[r2SCAN] rutile SnO₂ [P4₂/mnm, #136], Na incorporated on the Sn sublattice, 12.5% Na-doped: lattice constant a = 4.795 Å, lattice constant c = 3.249 Å, mean distance from the doped site to its 6 nearest neighbours = 2.238 Å, change in volume per atom = 3.011 %
[MACE-MPA-0+D3(BJ) (machine-learned potential)] La6BiSbO6 [Cm]: shear modulus (Hill average) = 31.70 GPa, Young's modulus (Hill average) = 84.14 GPa, highest zone-centre vibration of the computed cell = 439.5 cm⁻¹, energy of mixing from La3BiO3 and La3SbO3 in the C2/m structure = 2.347 meV/atom, Poisson's ratio (Hill average) = 0.327, longitudinal speed of sound in a polycrystal = 4.238 km/s
[r2SCAN] tetragonal Rh3 Ru1 (100) [I4/mmm, #139], 3.8 Å thick film: surface energy = 2.73 J/m2
[GW (G0W0 from HSE06)] cubic Ga1 H6 Na3 [Fm3̄m, #225]: computed band gap = 3.32 eV
[r2SCAN] AgCu6In [P-6m2], neutral H interstitial, 24-atom cell: density of states within about 0.4 eV of the Fermi level = 0.241 states/eV per atom
[r2SCAN] orthorhombic N2 Nb1 Y1 [Pnma, #62]: density of states within about 0.4 eV of the Fermi level = 0.260 states/eV per atom
[rev-vdW-DF2] orthorhombic Ge4 Ni3 Pd1 Sr2 [C222, #21], Ga incorporated on the Ge sublattice (site 1 of 3), 1 of 12 replaced (remark: doubtful: it includes the strain energy of another functional's geometry): substitution energy = 0.09 eV
[r2SCAN] tetragonal Ba1 Cu2 O2 [I4₁/amd, #141], Ni incorporated on the Cu sublattice, 1 of 12 replaced: lattice constant a = 5.724 Å, lattice constant c = 10.04 Å, mean distance from the doped site to its 2 nearest neighbours = 1.815 Å, change in volume per atom = -0.124 %
[r2SCAN] Nb2AlC MAX phase [P63/mmc], Cd substituting for Al, 25% Cd: lattice constant a = 3.124 Å, lattice constant c = 14.11 Å, mean distance from the doped site to its 12 nearest neighbours = 3.100 Å, change in volume per atom = 2.510 %
[OFR2] tetragonal Mo1 Si2 Ti2 [P4/mbm, #127], neutral Mo monovacancy, pure-element reservoirs, 40-atom supercell (remark: doubtful: it includes the strain energy of another functional's geometry): formation energy = 2.80 eV
[HSE06] Gd2Ge2O7 [C2/m], (110) surface, 11.1 Å film: magnetic moment = 1.27 μB/atom
[PBEsol] Co2ZrSi2 [I4/mmm], In substituting for Si, 1 in 10: substitution energy = 3.15 eV